monolayer GaSe-type InTe on a polar α-In$_{2}$Se$_{3}$-type Ga$_{2}$Se$_{3}$ monolayer, √3×√3 on 2×2 cells, rotated by 30°, the polar layer strained to fit, the polar layer's dipole away from GaSe-type InTe, which lies on its sixfold side / optB86b-vdW (remark: not checked against measurements) / valence band edge E$_{v}$ relative to the vacuum above the top surface -5.532 eV / conduction band minimum relative to the top vacuum level -4.887 eV